Q: What does LDA give for Ba2SrS3 (001) in Immm, orthorhombic (13.2 Å slab) (remark: doubtful: it includes the strain energy of another functional's geometry)?
A: The surface formation energy is 0.76 J/m2.